KNbO2S (P4mm), +4.5% biaxial strain in the (001) plane, other dimensions held
functional: DFT-PBE
lowest zone-centre optic mode frequency (negative when imaginary): -243.9 cm⁻¹
mean electronic dielectric constant ε∞: 4.790
isotropically averaged refractive index n(λ → ∞): 2.189